Computed values

formula	symmetry	system	theory	remark	result
Sr3Cu2Sn7	P2/m	neutral Sn vacancy (site 3 of 4), 24-atom cell	r²SCAN	-	largest host-atom relaxation distance 0.561 angstrom
CsRbY2Se4	P-6m2	-	r²SCAN	-	effective mass of electrons 0.53 m0
TiVCSi	Pmm2	neutral C self-interstitial (Cᵢ), 32-atom cell, from the pure elements	MACE-MPA-0 (machine-learned potential)	-	E_form 0.61 eV
Fe₆PdNi₅	Cmmm	(010) slab, 10.6 Å film	HSE06	-	net spin moment 1.90 Bohr magnetons per atom
Ti₄Pt₄Ge₃Si	Cm	neutral Ti monovacancy (V(Ti)) (site 1 of 4), 36-atom cell	r²SCAN	-	average outward displacement of the defect's nearest neighbors -0.007 angstrom; largest host-atom relaxation distance 0.097 angstrom
In₂GaB₇N₁₀	P1	-	GGA-PBEsol	doubtful: it relaxed to a cell whose proportions differ from the given one's by over 8%	cell volume per atom 7.8 Å³ per atom
Pd₃Se₄	P-1	Se-site I (I(Se)) (5-fold site), 1 in 20	r²SCAN	doubtful: it includes the strain energy of another functional's geometry	ΔE_sub 0.61 eV
Ta₃TiC₃Si	Cm	neutral Ti on the Ta site (Ti(Ta)) (site 3 of 3), 24-atom cell	GGA-PBEsol	-	electronic DOS in a window of about ±0.4 eV centered on the Fermi energy 0.326 states/eV per atom